DFT results

1. monoclinic MgScGaO4 in P2/c: r2SCAN+U calculated band gap 4.74 eV